First-principles data

| compound | space group | case | method | remark | result |
|---|---|---|---|---|---|
| adsorbate-free CoSi2(111) cut to expose an intact Si-Co-Si sandwich layer | - | surface Co atom (bonded to 7 Si, and to Cl of the adsorbate; 0.5 Å below the adsorbate-free surface's top heavy atom) beside reacted HfCl4 (split into Cl3Hf (on Co and Si) and Cl (on Co and Si)), θ = 0.91 nm⁻² | r2SCAN ΔSCF on r2SCAN+rVV10 geometries | its lab check passed, but had no case like this; other products may be lower | Co 2p3/2 chemical shift referenced to the substrate's own Co 2p3/2 line -0.27 eV; initial-state contribution to the Co 2p3/2 core-level shift relative to the substrate peak -0.08 eV; relaxation contribution to the Co 2p3/2 chemical shift with respect to the substrate peak -0.19 eV |
| InF3(01-12) | - | reaction In(NMe2)* + F* + HNMe2(g) → In(NMe2)2* + HF(g) at a top In atom (originally bonded to 6 F), 1.17 nm² cell | r2SCAN+rVV10 | not checked against measurements | reaction energy for uptake of the ligand 0.83 eV |
| amorphous Si3N4 with 4.3 NH2 and 4.3 NH per nm², carrying the product of N-H* + Mo(NtBu)2(NMe2)2 → N-Mo(NtBu)2(NMe2)* + HNMe2 | - | H2 adsorbed, cell footprint 2.33 nm² | transition-state theory on optB88-vdW//r2SCAN+rVV10 | not checked against measurements; one patch of a glass that a learned potential made; the slab has a lower form | Arrhenius activation energy for molecular desorption (250 °C) 0.02 eV; log10(k_des/s⁻¹) for molecular desorption at 150 °C 12.6; log10(k_des/s⁻¹) for molecular desorption at 250 °C 12.7; log10(k_des/s⁻¹) for molecular desorption at 350 °C 12.7; log10(k_des/s⁻¹) for molecular desorption at 450 °C 12.7 |
| monoclinic HfO2 | P21/c | F on O's site next to F on O's site, in its lowest form at each charge | HSE06 | the pair may not be bound; not checked against measurements | formation energy relative to the unstrained crystal at -1.5% hydrostatic volume strain, charge +2, Fermi energy at the valence band edge 6 meV; formation energy relative to the unstrained crystal at +1.5% hydrostatic volume strain, charge +2, Fermi energy at the valence band edge -41 meV; formation enthalpy change of the defect in charge state +2 with -2% equibiaxial strain in the (001) plane, Fermi energy at the valence-band edge -127 meV; formation enthalpy change of the defect in charge state +2 with +2% equibiaxial strain in the (001) plane, Fermi energy at the valence-band edge -17 meV; formation energy change ΔE_form at the VBM for defect charge +2 (uniaxial stress ∥ [100], -1% strain) -59 meV; formation energy change ΔE_form at the VBM for defect charge +2 (uniaxial stress ∥ [100], +1% strain) 50 meV |
| the reaction CF3C(O)O* → CF3CO* + O* on Rh(211) | - | - | optB88-vdW//rev-vdW-DF2 | not checked against measurements | ΔEr (each adsorbed species calculated separately) 0.27 eV |
| Sr-Ge co-doped wurtzite GaN with 25% Sr and 25% Ge on the cation sites | - | zero pressure, one Ga24Sr12Ge12N48 SQS | r2SCAN | the same calculation in HSE06 missed its lab check | computed bandgap energy (counting any defect levels) 0.53 eV |
| a-In-Ga-O (cation ratio In:Ga = 1:5) | - | O atom (bonded to 3 Ga; 3.33 Å from the defect) at an O vacancy holding two H (charge +2; as one H on metal and a hydroxyl; the missing O was bonded to 3 Ga; nearest metals Ga at 2.0 Å, Ga at 2.2 Å, Ga at 2.6 Å, Ga at 3.2 Å and Ga at 3.4 Å) | r2SCAN | not checked against measurements; a learned potential made the glass; without the cell's charged background, about 0.2 eV higher per unit of positive charge; with the core hole its sign may differ | initial-state O 1s binding energy relative to the average for oxygen in the defect-free film -0.07 eV; ΔEB(O 1s, initial state) with respect to the same site in the defect-free cell -0.40 eV |
| wurtzite GaN | P63mc | O on N's site next to a vacancy of Ga, charge -2, Cs symmetry, atom: the defect's O, with 3 Ga as neighbours | r2SCAN | - | Einstein frequency along the stiffest axis (all other atoms fixed) 585 cm-1; single-atom vibrational frequency along the axis of intermediate stiffness with all other atoms frozen 566 cm-1; single-atom vibrational frequency in the softest direction with all other atoms frozen 312 cm-1 |
| gaseous TeF | - | name: tellurium monofluoride | ωB97M-V without VV10//ωB97X-D3(BJ) | not checked against measurements | static isotropic electronic polarizability α_iso 5.74 Å³ |
| amorphous InGaZnO4 (cooled at 270 K/ps) | - | Zn atom (bonded to 3 O; to 4 O without the defect; 2.14 Å from the defect) at an O vacancy (charge 0; the missing O was bonded to 1 In and 3 Zn; nearest metals In at 1.4 Å, Zn at 1.7 Å, Zn at 2.1 Å, Zn at 2.4 Å and Ga at 3.7 Å) | LAK on r2SCAN geometries | such values missed their lab check; a learned potential made the glass | ⁶⁷Zn NMR quadrupolar coupling parameter C_Q 41.2 MHz |
| the fcc Cu(111) / one sheet of 2H-MoS2 / fcc Cu(111) junction | - | listed from the bottom up, matched at 19:12:19 surface cells, strained by up to 0.1%, each crystal's close-packed rows turned from the last one's by 7° then 7°, the two leads twinned, taking the sheet's zigzag rows | r2SCAN+rVV10 | the same calculation in r2SCAN missed its lab check; an idealized interface | work of adhesion (between the 2H-MoS2 and the upper Cu) 1.05 J/m² |
| clean Ru(0001) surface | - | surface Ru atom (bonded to 9 Ru, and to Cl of the adsorbate; level with the adsorbate-free surface's top heavy atom; one of 5 alike) beside reacted SiMeCl3 (split into CH3Cl2Si (on Ru) and Cl (on Ru)), θ = 0.99 nm⁻² | r2SCAN on r2SCAN+rVV10 geometries | other products may be lower | Bader charge on Ru in the ground state 0.08 e; final-state Bader charge of Ru, including the core-hole charge -0.21 e |
| α-AlF3(01-12) carrying one AlF3 adspecies | - | ligand transfer F* + SiCl2(CH3)2 → Cl* + SiFCl(CH3)2, which hands Cl to the added Al atom (originally bonded to 5 F), simulation cell with a 1.92 nm² cross-section parallel to the surface | HSE06-D3(BJ)//r2SCAN+rVV10 | not checked against measurements | adsorption energy before reaction (negative if bound) -0.91 eV; overall reaction energy, separated reactants to separated products -0.15 eV; energy of the adsorbed products relative to the separated reactants, before desorption -1.48 eV; desorption energy of the product molecule 1.34 eV |
| the reaction Mo(acac)3(g) + 15/4 CH3OH(g) → Mo(s) + 39/4 CO(g) + 9 CH4(g) | - | acac: acetylacetonate | r2SCAN+rVV10//rev-vdW-DF2 | this method missed its lab check, putting depositions too far uphill | ΔE_rxn (electronic) 8.00 eV; ΔG at 200 °C with each gas at 1 bar -3.08 eV; ΔG at 300 °C with each gas at 1 bar -5.12 eV; ΔG at 400 °C with each gas at 1 bar -7.13 eV |
| interstitial H near the interface of Al2O3 on Al0.25Ga0.75N(0001) | - | 3.8 Å into the amorphous Al2O3 from interface 1, the Ga face, (0001), of Al0.25Ga0.75N against Al2O3, bonded to 1 O at charge +1, bonded to 2 Al at charge -1 | TASK | one site in one model; its depth differs with its charge; the same calculation in HSE06 missed its lab check | ε(+1/-1) − E_VBM, Al0.25Ga0.75N 2.49 eV |
| gas-phase reaction Sn(NEt2)4 → SnH(NEt2)3 + EtN=CHMe | - | - | transition-state theory on r2SCAN-D4//PBE0-D3(BJ) | not checked against measurements | log10 of the high-pressure-limit rate constant in s⁻¹ at 200 °C -7.6; log10 of the high-pressure-limit rate constant in s⁻¹ at 300 °C -3.9; log10 of the high-pressure-limit rate constant in s⁻¹ at 400 °C -1.4 |
| aqueous cleavage of the Sn-O bond of Sn(OH)3-OGa(OH)2(H2O) (a cluster model of an oxide of In, Ga, Zn or Sn, such as IGZO or ITO) by HF with H3O⁺ | - | via initial addition of the incoming ligand to the metal, 1 M etchant as a preformed complex, 3 added explicit waters | r2SCAN-D4/SMD//B3LYP-D4 | this method missed its lab check; the change with temperature is unreliable; the metal has fewer neighbors than in many solids, so may react far more easily than its film; the metal may hold too few waters; ωB97M-V's barriers on metals are below measured ones; forms with a further bridge, which can be much lower, were left out | per-bond log10 TST rate (rate in s⁻¹) for 1 M preassociated etchant at T = 80 °C 5.0 |
| diamond cubic elemental silicon | Fd-3m | Sn–H defect pair (Sn(Si)–H(i)), μ_tot(q = 0) = 1 μB, μ_tot(q = -1) = 0 μB | HSE06 + one-dimensional multiphonon theory | one charge is never the lowest (negative U); from an extrapolated curve; other routes probably dominate; such values missed their lab check badly, and real capture can be far faster | electron capture cross-section σn at 300 K via direct multiphonon emission, defect charge q = 0 before capture 6.3e-20 cm²; electron capture cross-section σn at 150 K via direct multiphonon emission, defect charge q = 0 before capture 3.9e-22 cm²; electron capture cross-section σn at 450 K via direct multiphonon emission, defect charge q = 0 before capture 1.2e-18 cm²; nonradiative electron capture coefficient at 300 K, direct multiphonon emission, for a center initially in charge state 0 1.3e-12 cm³/s; activation energy of the electron capture cross-section near 300 K, charge state 0 0.20 eV; direct non-radiative multiphonon capture cross-section for holes at 300 K, defect initially in charge state -1 3.3e-23 cm² |
| a-SiO2 slab with 4.1 surface OH per nm² | - | bis(ethylcyclopentadienyl)ruthenium adsorbed on a full inhibitor layer of dichlorodimethylsilane (bound by SiMe2Cl2 + H* → SiC2H6Cl* + HCl; 2.8 per nm²), less one molecule per cell,, lateral cell area 1.45 nm², under 10 Pa of gas | transition-state theory on rev-vdW-DF2//r2SCAN+rVV10 | not checked against measurements; one patch of a glass that a learned potential made; the slab has a lower form; with estimated vibrations | log10 of the equilibrium site occupancy (fraction of sites) by the intact molecule at 250 °C, neglecting reactions -8.0 |
| neutral I atom interacting with a neutral Xe atom in vacuum | - | lowest electronic state identified | scalar-relativistic r2SCAN | - | E(next) − E(lowest) for the electron configurations found at R = 0.35 Å 0.41 eV; E(next) − E(lowest) for the electron configurations found at R = 0.6 Å 0.67 eV; E(next) − E(lowest) for the electron configurations found at R = 0.8 Å 0.21 eV; E(next) − E(lowest) for the electron configurations found at R = 0.9 Å 0.57 eV; E(next) − E(lowest) for the electron configurations found at R = 1 Å 0.55 eV; E(next) − E(lowest) for the electron configurations found at R = 1.1 Å 0.44 eV |
| wz-Al0.75Sc0.25N with a cation-site La concentration of 16.7% | - | zero stress, one Al28Sc12La8N48 SQS supercell, best unconstrained minimum-energy path found for switching 48 f.u. | HSE06 on r2SCAN+rVV10 geometries | - | computed bandgap energy (at the transition state) 3.15 eV |
| non-crystalline In–Ga–Zn oxide with [In]:[Ga]:[Zn] = 1:1:2 | - | O atom (bonded to 1 In and 3 Zn at 1.93 to 2.11 Å), pristine, quenched model 2 | HSE06 on r2SCAN geometries | such values missed their lab check; a learned potential made the glass | ¹⁷O C_Q 2.43 MHz |
| surface reaction SiCl3OCH(CH2N(CH3)2)(CH3)(ads) → dmap(ads) + SiCl3(ads) on δ-Ni2Si(100) (Ni termination, b < a < c) | - | dmap: 1-dimethylamino-2-propoxide | optB88-vdW//rev-vdW-DF2 | the same calculation in rev-vdW-DF2 missed its lab check; it probably has a faster way to split; DFT didn't follow the whole path | activation energy from the adsorbed reactant 0.93 eV; ETS − E(gas-phase reactant) -0.96 eV |
| adlayer of acac on Sc/Si-terminated ScSi(010) (axes c < a < b) | - | 1.16 nm² cell, acac: acetylacetonate | rev-vdW-DF2 | not checked against measurements | adlayer energy of formation normalized per adsorbate, 0.9 adsorbates per nm², reference gases CH4, H2O and H2 2.17 eV; adlayer energy of formation normalized per adsorbate, 2.6 adsorbates per nm², reference gases CH4, H2O and H2 2.05 eV; adlayer energy of formation normalized per adsorbate, 3.4 adsorbates per nm², reference gases CH4, H2O and H2 2.21 eV |